Calculated properties

## Ca2Bi2O5 (space group P21/m)
HSE06 results
net magnetization: 0.00 μ_B/atom

## Ta2Mo (space group I4/mmm), (001) surface
r2SCAN results
surface energy: 2.90 J m⁻²

## AgIn₅S₈ (space group Pmma)
r2SCAN results
formation energy per atom: -0.74 eV per atom

## Ti₂MoIn (space group Fm3̄m)
a learned potential, on slabs that it relaxed and DFT didn't results
Wulff-averaged surface energy from slabs optimized by a machine learning interatomic potential without DFT relaxation: 2.24 J m⁻²
area fraction of the dominant facet family in the Wulff shape (MLIP-relaxed slabs, no DFT relaxation): 61 %
equilibrium morphology flatness from MLFF-optimised slabs without DFT re-optimisation: 1
elongation of the Wulff polyhedron based on surface slabs relaxed by a machine-learned force field instead of DFT: 1
ECS sphericity from MLFF-relaxed slabs without DFT relaxation: 0.96

## GaSiO₃ (space group C2/c)
r2SCAN+rVV10 results
G: 65 GPa
E: 168 GPa

## Sn₂OI₂ (space group C2/m)
HSE06 results
calculated band gap: 2.07 eV

## nickel dioxide (space group R3̄m)
r2SCAN+U results
calculated minimum direct energy gap: 1.92 eV

## Nb₄CrSi₃ (space group I4/mcm)
r2SCAN results
formation energy per atom: -0.64 eV per atom

## ordered In₀.₅Ga₀.₅Se₀.₅S₀.₅ (space group P3̄m1)
r2SCAN+rVV10 results
formation energy per atom: -0.67 eV per atom

## LiNO₂·H₂O (space group P2₁/c)
r2SCAN+D4, for its lowest face results
surface formation energy per unit area: 0.22 J m⁻²
ionization potential of the surface: 6.34 eV

## MnCo₂Ni₈ (space group C2/m)
r2SCAN results
density ρ: 8.97 g/cm3
energy relative to competing phases: 24 meV/atom
energy of cohesion: 4.60 eV per atom
DOS at E_F: 0.78 per eV per atom

## CuZn₃InS₅ (space group P1), (012̄) facet
r2SCAN+rVV10 results
surface energy: 0.63 J m⁻²